DFT results

We ran r2SCAN meta-GGA on cubic MoFe4Pt [F-43m, cubic] and found that its unscreened plasma energy of free electrons is 3.59 eV, its lowest plasmon is 21.85 eV, its sunlight absorbed by an opaque piece is 38 %, its daylight through a 10 nm film is 15 % and its mean interband ε2 from 800 to 2500 nm is 50.